Computed values

1. hexagonal Mg<sub>3</sub>Pt (space group P6<sub>3</sub>cm, No. 185), crystal structure from r2SCAN: LAK a-axis ρ₀λ figure of merit in the constant-mean-free-path approximation 14.8 ×10⁻¹⁶ Ω m², ρ₀λ product along c (constant mean free path approximation) 13.4 ×10⁻¹⁶ Ω m², constant-mean-free-path ρλ (harmonic mean over the three principal axes) 14.3 ×10⁻¹⁶ Ω m²